First-principles data

- β-CaAlF$_5$: DFT-r2SCAN net spin moment 0.0 μB/atom
- Ti3P-type Nb$_3$Si (space group P4$_2$/n, no. 86), (110) facet: DFT-r2SCAN surface energy per unit area 2.2 J m-2